Calculated properties

Calculations on zinc-blende GaSb in F-43m (+3% uniaxial strain along [001], other dimensions held) with GGA-PBE yield an energy relative to the unstrained cell of 5.540 meV/atom and a uniaxial stress, positive in tension of 2.122 GPa.

Calculations on Cd4BeSe2Te3 in Cm (+1% uniaxial strain along [001]) with r²SCAN yield a calculated smallest direct gap of 1.058 eV.